Te at the fcc Ag Σ5 (310)[001] symmetric tilt GB, solute on the Ag site 1.8 Å away from the interface plane, boundary area of 1.07 nm² per solute atom by r2SCAN (remark: this method missed its lab check) -> segregation energy from a substitutional site in bulk Ag (negative if bound) -0.29 eV